DFT results

## a single Bi adatom at a B step (with a triangular microfacet) of Ti(0001)
RPBE results
remark: the same calculation in r2SCAN+rVV10 missed its lab check on metal adatoms
adatom adsorption energy at the lower step edge, referenced to the isolated atom (negative if bound): -4.004 eV